non-crystalline In–Ga–Zn oxide with [In]:[Ga]:[Zn] = 2:1:1, O atom (bonded to 3 In and 1 Ga; 3.52 Å from the defect) at interstitial H (charge +1; as a hydroxyl; nearest metals Ga at 2.4 Å, Ga at 2.6 Å, Ga at 2.8 Å, In at 3.1 Å and Zn at 3.1 Å) / r2SCAN (remark: such values missed their lab check; a learned potential made the glass) / C_Q (e²qQ/h) of ¹⁷O: -2.83 MHz / η (EFG): 0.88